| crystal | space group | system | functional | remark | ⁹¹Zr Fermi contact term A_iso [MHz] |
|---|---|---|---|---|---|
| ordered Hf0.5Zr0.5O2 | Pc | substitutional Cu impurity at the Hf site, polar orthorhombic phase, Hf and Zr in alternate (001) planes, charge +2, spin 3/2, about C1 symmetry, nucleus: Zr with 7 O at 2.02 to 2.27 Å, 4.8 Å from the atom with the most spin | DD-PBE0 on HSE06 geometries | hardly checked against measurements for such a metal; a lower, rearranged state exists; the isotropic part is numerically unsure by about 3 MHz; the isotropic part lacks core polarization | 4.32 |
| monoclinic ZrO2 | - | Zr self-interstitial, charge -1, spin 1/2, about C1 symmetry, nucleus: Zr with 7 O at 2.04 to 2.34 Å, 4.19 Å from the atom with the most spin | PBEsol on HSE06 geometries | hardly checked against measurements for such a metal; much of the isotropic part may be the PAW potential's error; the isotropic part is numerically unsure by about 3 MHz; the orbital term is left out, and may be large; the isotropic part lacks core polarization | -0.85 |